| Crystal | System | Method | Remark | ΔH_298 with respect to the isolated reactants [kJ/mol] |
|---|---|---|---|---|
| reactant complex (RC) of the protolysis HfCl₄(g) + CH₃OH(g) → Hf(CH₃O)Cl₃(g) + HCl(g) | spin-zero state | r2SCAN-D4//ωB97X-D3(BJ) | not checked against measurements | -78.2 |
| the reactant complex of the gas-phase ligand exchange Ta(CH3)3Cl2 + BH3 → TaH(CH3)3Cl + BH2Cl | singlet | ωB97M-V//ωB97X-D3(BJ) | not checked against measurements | -106.5 |
| pre-reaction complex of the gas-phase oxidative addition RhCl(CO)₂ + HI → RhHClI(CO)₂ | spin-zero state | PBE0-D3(BJ)//ωB97X-D3(BJ) | not checked against measurements | -77.2 |
| product complex of the gas-phase protolysis Mo(CH2CHCH2)Cp(CO)2 + CH3OH → Mo(CH3O)Cp(CO)2 + CH3CHCH2 | spin-zero state | ωB97M-V//ωB97X-D3(BJ) | not checked against measurements | 5.8 |
| the reactant complex of the gas-phase protolysis NiCp2 + HCOOH → Ni(HCOO)Cp + CpH | triplet | r2SCAN-D4//ωB97X-D3(BJ) | not checked against measurements | -19.5 |
| an intermediate of the gas-phase ligand exchange Ir(acac)(CO)2 + Si2H6 → IrH(CO)2 + CH3C(O)CHC(CH3)OSiH2SiH3 | singlet, whose only reacting bonds are the old Ir-O and the new Ir-H; acac: acetylacetonate | r2SCAN-D4//ωB97X-D3(BJ) | not checked against measurements | -39.8 |
| reactant complex of the gas-phase ligand exchange Ir(MeCp)(cod) + AlH3 → IrH(cod) + AlH2(MeCp) | singlet; cod: 1,5-cyclooctadiene | ωB97M-V//ωB97X-D3(BJ) | not checked against measurements | -70.1 |
| gas-phase Ni(CH₂CHCH₂)₂ + SiH₂Cl₂ ligand-exchange product complex before dissociation into Ni(CH₂CHCH₂)Cl and SiH₂ClCH₂CHCH₂ | spin-zero state | r2SCAN-D4//ωB97X-D3(BJ) | not checked against measurements | -29.5 |